DFT results

Calculations on P42/nmc-phase Hf₀.₅Zr₀.₅O₂ with 3.12% Ca cation substitution, charge-compensated by vacancies on 1.56% of O sites, plus uncompensated vacancies on another 3.12% of O sites (zero stress, one Zr₁₆Hf₁₅CaO₆₁ special quasirandom structure (SQS)) with r2SCAN+rVV10 yield a mean Ca charge state from Bader partitioning, positive for electron loss of 1.58 e, a mean Hf charge state from Bader partitioning, positive for electron loss of 2.73 e, a mean Zr charge state from Bader partitioning, positive for electron loss of 2.55 e and a mean O charge state from Bader partitioning, positive for electron loss of -1.37 e.
Calculations on polar orthorhombic (Pca21) Hf0.5Zr0.5O2 with Ca on 3.12% of the cation sites and compensating vacancies on 1.56% of the O sites ((001) film at +3% biaxial strain, one quasi-random Zr16Hf15CaO63 cell) with r2SCAN+rVV10 yield a mean Ca charge state from Bader partitioning, positive for electron loss of 1.59 e, a mean Hf charge state from Bader partitioning, positive for electron loss of 2.73 e, a mean Zr charge state from Bader partitioning, positive for electron loss of 2.69 e and a mean O charge state from Bader partitioning, positive for electron loss of -1.36 e.
With r2SCAN+rVV10, we obtain for monoclinic (P21/c) ZrO2 with Ca on 3.12% of the cation sites and compensating vacancies on 1.56% of the O sites (clamped to the polar phase's (001) plane at -1% biaxial strain, in its own lowest orientation, one quasi-random Zr31CaO63 cell) a mean Ca charge state from Bader partitioning, positive for electron loss of 1.57 e, a mean Zr charge state from Bader partitioning, positive for electron loss of 2.68 e and a mean O charge state from Bader partitioning, positive for electron loss of -1.34 e.
Calculations on Ca-doped, O-deficient tetragonal HfO₂ (P42/nmc) with Ca on 6.25% of cation sites and compensating vacancies on 3.12% of O sites (on a (111) polar-phase template at 0% epitaxial strain, in its own energetically favored orientation, one Hf₃₀Ca₂O₆₂ quasirandom configuration) with r2SCAN+rVV10 (remark: the tetragonal cell is distorted, and is tetragonal only on average) yield a mean Ca charge state from Bader partitioning, positive for electron loss of 1.60 e, a mean Hf charge state from Bader partitioning, positive for electron loss of 2.73 e and a mean O charge state from Bader partitioning, positive for electron loss of -1.37 e.